Calculated properties

According to HSE, SeSn₆Te₅ (space group C2/m) (remark: doubtful: the gap is so narrow that the bands may be inverted) has a hole mass (harmonic mean over directions) of 0.045 m_e.
According to TASK, Na2LiInCl6 (space group R3) (remark: doubtful) has a hole mass (harmonic mean over directions) of 5.014 m_e.
According to TM, Zn4Sn3GeN8 (space group P1) has a hole mass (harmonic mean over directions) of 0.240 m_e.
According to PBEsol+D3, MgZn3Se2STe (space group Cm) has a hole mass (harmonic mean over directions) of 0.280 m_e.
At the GGA-PBEsol level, AsBa₄Cl₅ (space group Immm) (remark: doubtful) shows a hole mass (harmonic mean over directions) of 0.749 m_e.
According to rVV10, Br₄I₂Na₂Pt (space group P1̄) (remark: doubtful) has a hole mass (harmonic mean over directions) of 0.768 m_e.
At the r²SCAN level, Hg₃Mg₄Se₇ (space group R3) shows a hole mass (harmonic mean over directions) of 0.382 m_e and a highest zone-centre vibration of the computed cell of 290.2 cm⁻¹.
At the GGA-PBEsol level, N₂O₃Sc₄ (space group C2/m) (remark: doubtful) shows a hole mass (harmonic mean over directions) of 2.635 m_e.
According to GGA-PBEsol, MgSbO3 (space group R-3) has a hole mass (harmonic mean over directions) of 1.863 m_e, a shear modulus (Hill average) of 74.29 GPa, a Young's modulus (Hill average) of 190.7 GPa, an elastic constant C11 of 255.9 GPa and an elastic constant C12 of 102.6 GPa.
At the r²SCAN level, HfNa₂Rb₂Te₄ (space group C222) shows a hole mass (harmonic mean over directions) of 0.944 m_e.
At the GGA-PBEsol level, GaN₂Y (space group P4̄m2) shows a hole mass (harmonic mean over directions) of 1.358 m_e, a shear modulus (Hill average) of 32.59 GPa, a Young's modulus (Hill average) of 90.58 GPa, an elastic constant C11 of 224.6 GPa and an elastic constant C12 of 67.35 GPa.
At the r²SCAN level, Br₆GeNa₂Sr (space group R3) (remark: doubtful) shows a hole mass (harmonic mean over directions) of 4.120 m_e.